Simulation summary

When CrAl (P4/nmm) is calculated with r2SCAN, the Debye temperature Θ_D from the average sound velocity is 675.5 K. When MoIrAu (P21/m) is calculated with HSE06, the Debye temperature Θ_D from the average sound velocity is 282.9 K. We ran PBEsol on TaW3Cu2 (Cmmm, orthorhombic) and found that its Debye temperature Θ_D from the average sound velocity is 308.2 K. We ran r2SCAN on CrCu3 (Pm-3m, cubic) (using the CrIr3 cell parameters) and found that its Debye temperature Θ_D from the average sound velocity is 314.5 K. When half-Heusler VCoGe is calculated with PET-OMat-S (machine-learned potential), the Debye temperature Θ_D from the average sound velocity is 443.6 K. We ran HSE06 on Li2HgSiS2Se2 (Fmm2, orthorhombic) and found that its Debye temperature Θ_D from the average sound velocity is 246.1 K. When AuAlSnSe4 (I-4, tetragonal) is calculated with HISS, the Debye temperature Θ_D from the average sound velocity is 198.1 K. We ran PBEsol on BaAg2ZnSn (Imm2, orthorhombic) and found that its Debye temperature Θ_D from the average sound velocity is 185.2 K. When BiScCl6 (R-3, rhombohedral) is calculated with PBEsol, the Debye temperature Θ_D from the average sound velocity is 224.1 K. We ran PET-OMat-S (machine-learned potential) on Mn2CuAu3 (Cmmm, orthorhombic) (remark: doubtful: it relaxed to a cell whose proportions differ from the given one's by over 8%) and found that its Debye temperature Θ_D from the average sound velocity is 206.0 K. When Cu4Cl2IBr (I-4, tetragonal) is calculated with GFN1-xTB (tight binding), the Debye temperature Θ_D from the average sound velocity is 201.5 K. When Y3Te2Se2 (C2/m, monoclinic) is calculated with r2SCAN, the Debye temperature Θ_D from the average sound velocity is 250.4 K. When Ti2Al7 (Fmmm, orthorhombic) is calculated with PBEsol, the Debye temperature Θ_D from the average sound velocity is 538.0 K. We ran MACE-MPA-0 (machine-learned potential) on Ti2AuAg (I4/mmm, tetragonal) and found that its Debye temperature Θ_D from the average sound velocity is 255.7 K. We ran PBEsol on Ga2TaBiO8 (Cmmm, orthorhombic) (under 6 GPa) and found that its Debye temperature Θ_D from the average sound velocity is 496.4 K. We ran PBEsol on Ni8As2P (C2/m) and found that its Debye temperature Θ_D from the average sound velocity is 363.6 K.